- orthorhombic ZrMo2O8: r²SCAN lowest zone-center optical phonon frequency (negative if imaginary) 31.43 cm-1, mean high-frequency relative permittivity 3.462, isotropically averaged refractive index n(λ → ∞) 1.861
- Ca2LuS3 [P-3m1]: PET-OMat-S (machine-learned potential) GH 44.90 GPa, VRH Young's modulus 109.8 GPa, C11 122.6 GPa, C12 31.10 GPa, C13 43.30 GPa, C33 114.0 GPa
- ordered In0.6Al0.4P [I-4m2], (001)-plane biaxial strain: +1%: r²SCAN strain energy per atom 1.578 meV per atom, average in-plane normal stress (+ tensile, − compressive) 1.063 GPa
- Rb2K3NaF6 [C2]: LDA calculated Eg 4.94 eV
- W2SnSe3S2Te [Cm]: optPBE-vdW mean atomic volume 24.4 Å3/atom
- Zr3Pt4Sb4 [I-42m]: HISS (remark: doubtful) directionally averaged hole effective mass (harmonic mean) 0.494 mₑ
- Ba2SSe [R-3m], -2.4% uniaxial strain along [0001]: HSE06 calculated Eg 2.93 eV
- Sr2CaAl3 [P4/mmm]: SevenNet-0 (machine-learned potential) GH 8.62 GPa, VRH Young's modulus 23.48 GPa, C11 30.06 GPa, C12 28.04 GPa, C13 24.51 GPa, C33 41.73 GPa